Hf2Co12Si7 [P-6], Co-site Fe (4-fold site), 1 in 24
functional: SevenNet-l3i5 (machine-learned potential)
ΔE_sub: 0.24 eV

Sr3CaHf4O12 [Pm], Ti substituting for Hf (site 2 of 2), 1 in 8
functional: PET-OMat-S+D3(BJ) (machine-learned potential)
ΔE_sub: 1.56 eV

WMoNi2 [P4/mmm], V substituting for W, 1 in 8
functional: PET-OMat-S (machine-learned potential)
ΔE_sub: -0.57 eV

Fe13Ge3 [Pm-3m], Mg substituting for Fe (site 2 of 4), 1 in 26
functional: DFT-PBEsol
ΔE_sub: 0.78 eV

Cd2Zn2SSe3 [Amm2], P substituting for Se (site 2 of 2), 1 in 12
functional: DFT-r2SCAN
ΔE_sub: 2.22 eV

BaCaCu2Si2 [P-3m1], Si-site Bi, 1 in 8
functional: DFT-r2SCAN
remark: doubtful
ΔE_sub: -0.54 eV

Ag3Al5 [P4mm], Cd substituting for Al (site 5 of 5), 1 in 20
functional: DFT-HSE06
ΔE_sub: 0.20 eV

BaTiBi3 [P63/mmc], Ba-site Sr, 1 in 6
functional: DFT-r2SCAN
ΔE_sub: 0.58 eV

SrAgO2 [P4/mmm], Ag-site Mn, 1 in 8
functional: DFT-r2SCAN
ΔE_sub: -4.03 eV

CaScAuSe3 [P21/m], In substituting for Ca, 1 in 4
functional: vdW-DF-cx
remark: doubtful: it includes the strain energy of another functional's geometry
ΔE_sub: 3.83 eV

Rb2LiAsO4 [Cmc21], O-site N (site 3 of 3), 1 in 24
functional: DFT-PBEsol
ΔE_sub: 5.04 eV

CaRh6As4 [P-6m2], As-site Zn (9-fold site), 1 in 12
functional: DFT-HSE06
ΔE_sub: 1.05 eV

RuSn2 [I4/mcm], Ru-site Pb, 1 in 8
functional: LAK
remark: doubtful: it includes the strain energy of another functional's geometry
ΔE_sub: 1.83 eV

TaIrSi [Pnma], Ta-site vanadium, 1 in 8
functional: MACE-MPA-0 (machine-learned potential)
ΔE_sub: 0.40 eV

zincblende HgSe [F-43m], Hg-site Be, 1 in 16
functional: DFT-HSE06
ΔE_sub: -0.78 eV

cubic CdS [F-43m], Cd-site Pd, 1 in 16
functional: DFT (LDA)
remark: doubtful: it includes the strain energy of another functional's geometry
ΔE_sub: 2.40 eV

6R-TaS2 [R3m], S-site I (site 4 of 4), 1 in 16
functional: HSE06+D3(BJ)
remark: doubtful: this method may have relaxed the cell to another structure than the given one
ΔE_sub: 1.00 eV

stannite Cu2CdGeSe4, Cu-site In, 1 in 8
functional: optB88-vdW
remark: doubtful: it includes the strain energy of another functional's geometry
ΔE_sub: 0.01 eV

Ag4Zn2Al [Cmmm], Al-site Si, 1 in 4
functional: PET-OMAD-S (machine-learned potential)
ΔE_sub: 0.53 eV

Co7Ga [Fm-3m], Ga-site Sn, 1 in 4
functional: PET-OMat-S (machine-learned potential)
ΔE_sub: 0.98 eV

HfTiCu2Ge4 [P4mm], Ti-site W, 1 in 4
functional: DFT-HSE06
ΔE_sub: 1.54 eV

LiScHf2O6 [R3], Li-site Cd, 1 in 4
functional: rVV10
remark: doubtful: it includes the strain energy of another functional's geometry
ΔE_sub: 4.51 eV

Y2PtSi3 [P6/mmm], Ni substituting for Pt, 1 in 4
functional: TM
ΔE_sub: 0.85 eV

rocksalt BaO, O-site Ge, 1 in 27
functional: SevenNet-l3i5 (machine-learned potential)
ΔE_sub: 6.86 eV

AgGa3As2Se2 [P-4m2], Ca substituting for Ag, 1 in 4
functional: DFT-r2SCAN
ΔE_sub: -2.41 eV

CsHPtF6 [C2], Fe substituting for Pt, 1 in 4
functional: DFT-r2SCAN
ΔE_sub: -3.54 eV

Rb2CdGe [Cmcm], P substituting for Ge, 1 in 8
functional: r²SCAN+SOC
remark: doubtful: it includes the strain energy of another functional's geometry
ΔE_sub: -0.54 eV

IrPtNi4Al6 [P1], Hg substituting for Al (site 4 of 6), 1 in 18
functional: DFT-PBEsol
ΔE_sub: 2.13 eV

TaNi7 [P-6m2], Ni-site Cu (site 1 of 3), 1 in 21
functional: DFT-HSE06
remark: doubtful: it includes the strain energy of another functional's geometry
ΔE_sub: -0.42 eV

Ti2Rh6B [Fm-3m], Ti-site Nb, 1 in 8
functional: DFT (LDA)
remark: doubtful: it includes the strain energy of another functional's geometry
ΔE_sub: 0.64 eV

SnGe [P-1], Sn-site In (site 2 of 3), 1 in 12
functional: DFT-r2SCAN
ΔE_sub: 0.24 eV

WSnS4 [P-3m1], S-site Cl (site 3 of 4), 1 in 24
functional: rVV10
ΔE_sub: 1.02 eV